Calculated properties

gaseous Sc(OMe)2⁻, singlet, anion of: dimethoxoscandium by r2SCAN-D4//ωB97X-D3(BJ) => singlet–triplet electronic energy gap (E_T − E_S) 0.27 eV
gaseous Rh(C2H4)(CO)⁺, singlet, cation of: carbonyl(ethylene)rhodium by r2SCAN-D4//ωB97X-D3(BJ) (remark: a ground state's spin is unsure) => singlet–triplet electronic energy gap (E_T − E_S) 0.44 eV
gaseous CuO⁻, singlet, anion of: copper monoxide by r2SCAN-D4//ωB97X-D3(BJ) => singlet–triplet electronic energy gap (E_T − E_S) 0.28 eV
gaseous TaF2(NH2), name: amidodifluorotantalum by PBE0-D3(BJ)//ωB97X-D3(BJ) => singlet–triplet electronic energy gap (E_T − E_S) 0.13 eV